Computed values

Task: estimate the r2SCAN result for Gd3ScO6 (space group No. 36).
Answer: RMS atomic displacement (Gd, a axis, 298 K) 0.069 Å, u_rms(Gd) along b at 298 K 0.067 Å, rms vibrational amplitude of gadolinium in the c direction at 298 K 0.066 Å, RMS atomic displacement (Sc, a axis, 298 K) 0.076 Å, u_rms(Sc) along b at 298 K 0.071 Å and rms vibrational amplitude of scandium in the c direction at 298 K 0.061 Å

Q: What does r²SCAN+U give for BaCo2(PO4)2 (space group R-3)?
A: The rms vibrational amplitude of barium in the c direction at 298 K is 0.105 Å, the square root of the mean-square displacement (MSD) of Ba along an axis normal to c at 298 K is 0.092 Å, the rms vibrational amplitude of cobalt in the c direction at 298 K is 0.092 Å, the square root of the mean-square displacement (MSD) of Co along an axis normal to c at 298 K is 0.068 Å, the rms vibrational amplitude of phosphorus in the c direction at 298 K is 0.076 Å and the square root of the mean-square displacement (MSD) of P along an axis normal to c at 298 K is 0.063 Å.

Q: What does r2SCAN give for margarosanite (Ca2PbSi3O9)?
A: The RMS atomic displacement (Ca, a axis, 298 K) is 0.088 Å, the u_rms(Ca) along b at 298 K is 0.093 Å, the rms vibrational amplitude of calcium in the c direction at 298 K is 0.090 Å, the RMS atomic displacement (Pb, a axis, 298 K) is 0.099 Å, the u_rms(Pb) along b at 298 K is 0.108 Å and the rms vibrational amplitude of lead in the c direction at 298 K is 0.082 Å.

Q: What does r²SCAN+rVV10 give for Ba4Ga2Te2S5 (space group No. 127)?
A: The rms vibrational amplitude of barium in the c direction at 298 K is 0.101 Å, the square root of the mean-square displacement (MSD) of Ba along an axis normal to c at 298 K is 0.103 Å, the rms vibrational amplitude of gallium in the c direction at 298 K is 0.087 Å, the square root of the mean-square displacement (MSD) of Ga along an axis normal to c at 298 K is 0.103 Å, the rms vibrational amplitude of tellurium in the c direction at 298 K is 0.097 Å and the square root of the mean-square displacement (MSD) of Te along an axis normal to c at 298 K is 0.102 Å.

Q: What does r²SCAN+U give for ZnFe(CO3)2 (space group No. 2)?
A: The RMS atomic displacement (C, a axis, 298 K) is 0.073 Å, the u_rms(C) along b at 298 K is 0.074 Å, the rms vibrational amplitude of carbon in the c direction at 298 K is 0.079 Å, the RMS atomic displacement (O, a axis, 298 K) is 0.081 Å, the u_rms(O) along b at 298 K is 0.081 Å and the rms vibrational amplitude of oxygen in the c direction at 298 K is 0.097 Å.

Q: What does r²SCAN+rVV10 give for In(TeO3)F (space group No. 14)?
A: The RMS atomic displacement (O, a axis, 298 K) is 0.122 Å, the u_rms(O) along b at 298 K is 0.098 Å, the rms vibrational amplitude of oxygen in the c direction at 298 K is 0.096 Å, the RMS atomic displacement (F, a axis, 298 K) is 0.102 Å, the u_rms(F) along b at 298 K is 0.126 Å and the rms vibrational amplitude of fluorine in the c direction at 298 K is 0.158 Å.

Q: What does r2SCAN give for GdY7O12 (space group I212121)?
A: The RMS atomic displacement (O, a axis, 298 K) is 0.075 Å, the u_rms(O) along b at 298 K is 0.075 Å and the rms vibrational amplitude of oxygen in the c direction at 298 K is 0.075 Å.

Task: estimate the r²SCAN+rVV10 result for ThOTe (space group No. 129).
Answer: rms vibrational amplitude of thorium in the c direction at 298 K 0.080 Å, square root of the mean-square displacement (MSD) of Th along an axis normal to c at 298 K 0.063 Å, rms vibrational amplitude of oxygen in the c direction at 298 K 0.085 Å, square root of the mean-square displacement (MSD) of O along an axis normal to c at 298 K 0.080 Å, rms vibrational amplitude of tellurium in the c direction at 298 K 0.083 Å and square root of the mean-square displacement (MSD) of Te along an axis normal to c at 298 K 0.075 Å